First-principles data

Crystal	Symmetry	System	Theory	Remark	Result
GeC	Cm, no. 8	-	r2SCAN	doubtful	density of states within about 0.2 eV of the Fermi level 0.211 states/eV per atom
WTiO4	Cmmm, no. 65	applied [100]–[010] shear of +1.12%	PBE	-	density of states within about 0.2 eV of the Fermi level 0.640 states/eV per atom; energy relative to the unstrained cell 0.170 meV/atom; shear stress 0.437 GPa
PdNi3SiGe3	Pm, no. 6	+2.4% uniaxial strain parallel to [100]	MACE-MPA-0 (machine-learned potential)	-	volume 14.0 Å³ per atom
pyrite PtP2	-	biaxial ε∥ = +3%, (001) plane	GW (G0W0@PBE)	-	computed band gap 1.41 eV
ordered Cu3Sn0.5Ge0.5	Pmm2, no. 25	-	optB88-vdW	-	volume 14.4 Å³ per atom
ErVC2	R-3m	-	PBEsol	-	computed band gap 0.00 eV
SbSBr	-	2D sheet	LDA	-	ionization potential 6.04 eV
Hf3SnO8	P-4m2, no. 115	at 4 GPa	r2SCAN	-	change in volume -1.998 %
SnSiO3	P2/c, no. 13	-	PBEsol	-	hole mass (harmonic mean over directions) 1.171 m_e
SbAlPAs	Pmm2	-	PBE	-	formation energy 0.01 eV per atom
NaZnHCl2	Pmmm, no. 47	at 5 GPa	HSE06@PBE	-	computed smallest direct gap 4.785 eV
ordered Sn0.5Ge0.5S0.5Se0.5	Pmc21, no. 26	(001) in-plane biaxial strain of +2%, no out-of-plane cell relaxation	optB88-vdW	-	mean electron effective mass 0.31 electron masses